With r²SCAN+D3(BJ)+SOC, we obtain for the strontium rhodium silicide SrRh4Si3 (space group P4/mmm, #123) an electronic DOS in a window of about ±0.4 eV centered on the Fermi energy of 0.353 states/eV per atom.

With LDA, we obtain for a Sc(Ru)⁰ center in Sc-Ru-Ga compound ScRu2Ga2 (space group P4/mbm, #127) (30-atom supercell) an electronic DOS in a window of about ±0.4 eV centered on the Fermi energy of 0.542 states/eV per atom.

With r2SCAN, we obtain for a Zn(Ge) center (site 1 of 2) in titanium germanide Ti2Ge (space group P31m, #157) (1 in every 9 substituted) an electronic DOS in a window of about ±0.4 eV centered on the Fermi energy of 0.721 states/eV per atom.

Calculations on the Hf-Pd-Ni compound Hf2PdNi9 (space group P4/mmm, #123) with r2SCAN yield an electronic DOS in a window of about ±0.4 eV centered on the Fermi energy of 0.780 states/eV per atom, a degree of spin polarisation around E_F of -48.28 % and a maximum site-projected spin moment of 0.772 μ_B.

With r2SCAN, we obtain for the Pt-Pd compound PtPd3 (space group I4/mmm, #139) an electronic DOS in a window of about ±0.4 eV centered on the Fermi energy of 1.619 states/eV per atom.

With PBEsol, we obtain for 4Hb-S2Ta an electronic DOS in a window of about ±0.4 eV centered on the Fermi energy of 0.515 states/eV per atom.

With LDA, we obtain for MgLa2Ni3Sb4 (space group P-4m2) an electronic DOS in a window of about ±0.4 eV centered on the Fermi energy of 0.383 states/eV per atom.

With r²SCAN+SOC, we obtain for a neutral Rh-on-Au antisite (5-fold site) in La2RhAu3Zn4 (space group P-4m2) (30-atom cell) an electronic DOS in a window of about ±0.4 eV centered on the Fermi energy of 0.555 states/eV per atom.